{"formula": "LaY", "sg": "R-3m, #166", "xc": "isotropic Eliashberg theory in PBEsol", "isotropic Migdal–Eliashberg critical temperature [K]": 5.5, "experiment": "LaY (phase not stated): superconducting temperature = 1.7 K"}
{"formula": "ReTcZn", "sg": "P-3m1", "xc": "isotropic Eliashberg theory in PBEsol", "isotropic Migdal–Eliashberg critical temperature [K]": 1.9}
{"formula": "LaAg5", "sg": "F-43m", "xc": "isotropic Eliashberg theory in PBEsol", "isotropic Migdal–Eliashberg critical temperature [K]": 0.0}
{"formula": "LuRhH3", "sg": "Pm-3m, #221", "xc": "isotropic Eliashberg theory in PBEsol", "isotropic Migdal–Eliashberg critical temperature [K]": 5.0}
{"formula": "Zr2Be", "sg": "I4/mcm", "xc": "isotropic Eliashberg theory in PBEsol", "isotropic Migdal–Eliashberg critical temperature [K]": 8.3}
{"formula": "ScMg6In3B8", "sg": "P-6m2", "xc": "isotropic Eliashberg theory in r2SCAN", "isotropic Migdal–Eliashberg critical temperature [K]": 1.4}
{"formula": "Sc2CuZn3", "sg": "R-3m", "xc": "isotropic Eliashberg theory in PBEsol", "isotropic Migdal–Eliashberg critical temperature [K]": 0.6}
{"formula": "RaSr", "sg": "Pm-3m", "xc": "isotropic Eliashberg theory in PBEsol", "isotropic Migdal–Eliashberg critical temperature [K]": 0.0}
{"formula": "TiSiS", "sg": "P4/nmm, #129", "xc": "isotropic Eliashberg theory in PBEsol", "isotropic Migdal–Eliashberg critical temperature [K]": 0.0}
{"formula": "BaTl2", "sg": "Imma", "xc": "isotropic Eliashberg theory in PBEsol", "isotropic Migdal–Eliashberg critical temperature [K]": 0.0}
{"formula": "YCo2B2", "sg": "I4/mmm, #139", "xc": "isotropic Eliashberg theory in PBEsol", "isotropic Migdal–Eliashberg critical temperature [K]": 0.0}
{"formula": "LaIr3Ga2", "sg": "P6/mmm, #191", "xc": "isotropic Eliashberg theory in PBEsol", "isotropic Migdal–Eliashberg critical temperature [K]": 9.3}